## (110)-oriented tetragonal AlFeO4 surface (I41md, no. 109), 8.7 Å film
BEEF-vdW results
remark: not the ground state
net magnetic moment μ: 0.5 μB/atom

## MgB2, (10-11) slab, about 11 Å thick, with Au for the outermost Mg
GGA-PBEsol results
D(E) averaged from about 0.2 eV below to about 0.2 eV above E_F: 0.175 states/eV per atom

## Fe4Pt3Pd (P4/mmm)
r²SCAN results
D(E) averaged from about 0.4 eV below to about 0.4 eV above E_F: 0.620 states/eV per atom
spin polarization around the Fermi energy: -57.42 %
max. atomic spin moment m_s: 3.282 Bohr magnetons

## (0001)-oriented rhombohedral IrCaO3 surface (R-3, no. 148), 14.5 Å film
r²SCAN results
WF: 4.8 eV

## (010)-oriented monoclinic Pt4Ca3Si2 surface (C2/m, no. 12), 6.4 Å film
r²SCAN results
WF: 3.3 eV

## (010)-oriented orthorhombic AlCo3Mn2 surface (Cmmm, no. 65), 11.9 Å film
r²SCAN results
surface energy per unit area: 2.7 J/m2

## Zn2AgPd8, (010) slab, about 10 Å thick (on the ordered crystal's own axes), with Ni for the outermost Pd
GGA-PBEsol results
remark: doubtful: the cells may differ in a second way, such as a distortion that only some of them made, so their differences needn't come from the stated change
distance from a substituent to the closest unsubstituted atom of the slab: 2.398 Å

## Rb2Cs3I5, (100) slab, about 8 Å thick ({211} on the underlying cubic axes), with Tl for the outermost Cs
HSE results
theoretical lowest direct bandgap: 2.995 eV

## ScAgAs2, (101) film, about 11 Å thick (on the ordered crystal's own axes), with Pd for the outermost Ag
r²SCAN results
WF: 3.8 eV

## Sc4AlAs3Se3 (Pmm2)
rMS-RPBEl results
average electron effective mass: 1.36 m0

## Bi2Sb2S3Te3, neutral V_Te center (6-fold site) in a sheet, 20-atom cell
PBEsol+D3(BJ) results
electron affinity χ: 4.7 eV

## CoNi3Cu4 (P4mm), Cd substituting for Cu (site 2 of 3), 1 in 16
rVV10 results
remark: doubtful: it includes the strain energy of another functional's geometry
substitutional energy: 0.5 eV

## (001)-oriented orthorhombic AlIrMo surface (Imma, no. 74), 11.2 Å film
r²SCAN results
surface energy per unit area: 2.1 J/m2

## Rb2PdH2 (I4/mmm)
HSE results
average electron effective mass: 0.36 m0

## (111)-oriented cubic OsBa2H6 surface (Fm-3m, no. 225), 13.8 Å film
rVV10 results
remark: doubtful: it includes the strain energy of another functional's geometry
surface energy per unit area: 0.5 J/m2

## Bi2Te3 (R3m)
rVV10 results
theoretical lowest direct bandgap: 0.174 eV
experimental value: Bi2Te3 (R-3m): smallest direct gap = 0.18 eV